DFT results

TiNiCu<sub>3</sub> (space group Cm) was studied in DFT (r2SCAN), where its volume equals 12.0 Å³ per atom. Within r2SCAN+rVV10, TlBi<sub>2</sub> (space group P6/mmm) is found to have a density of 11.03 g/cm³, an energy above competing phases of 18 meV/atom, a cohesive energy of 2.48 eV/atom and a states at Fermi level of 0.46 per eV per atom. Co<sub>3</sub>RhSn<sub>3</sub>Ge<sub>3</sub>Te<sub>6</sub> (space group R3) was studied in AMSET without the carriers' screening of phonons (r2SCAN's bands fitted to HSE06's, with spin-orbit coupling), where its share of polar phonons in the pure crystal's scattering of electrons at 300 K equals 91 %, its ratio of the best axis's peak power factor with electrons at 300 K by AMSET to the worst axis's at that doping equals 1.1, its peak power factor with electrons at 300 K by AMSET along the best axis equals 31.2 μW/(cm K²), its conductivity with 10¹⁹ electrons per cm³ at 300 K by AMSET equals 82 S/cm and its mobility with 10¹⁹ electrons per cm³ at 300 K by AMSET equals 51 cm²/(V s). Within r2SCAN, for the best-conducting or the mean polarisation, Ni2Al2GeSi (space group Pnma) (remark: above a zero of ε1 at 1.94 eV that is too damped to count) is found to have an energy of the lowest plasmon for the best-conducting or the mean polarisation of 18.13 eV. brannerite-type magnesium metavanadate (temperature: 300) was studied in Boltzmann equation in the hybrid HSE06 (remark: relaxed again to an a axis 7% longer than its try's), where its mean lattice thermal conductivity at 300 K by the Boltzmann equation in HSE06 equals 2.62 W/(m K), its lattice thermal conductivity in HSE06 at 300 K in the worst direction equals 1.50 W/(m K), its ratio of the lattice thermal conductivity in HSE06 at 300 K in the best direction to that in the worst equals 2.5, its mean width of the phonons, as a share of their frequency, in HSE06 at 300 K equals 6.8 % and its share of the lattice thermal conductivity that is tunnelling between modes at 300 K by the Boltzmann equation in HSE06 equals 19.76 %. the Ag<sub>3</sub>SnGe<sub>3</sub>SiP<sub>6</sub> (011) surface (space group Cm) was studied in r2SCAN+rVV10 (remark: may be polar), where its surface energy equals 1.05 J/m². InSbSe<sub>3</sub> (space group C2/m) was studied in r2SCAN+rVV10, where its density equals 5.86 g/cm³, its energy above competing phases equals -7 meV/atom and its cohesive energy equals 3.20 eV/atom. In the lab, InSbSe3 (α, orthorhombic) shows a density of 6.11 g/cm³ (calculated from lattice parameters). hafnium(II) oxide (space group P-62m) was studied in hybrid DFT (HSE06), where its theoretical least direct gap equals 0.48 eV.